DFT results

When MoMnAs in P4/nmm is calculated with DFT (PBEsol), the total magnetic moment per atom is 0.00 μB/atom.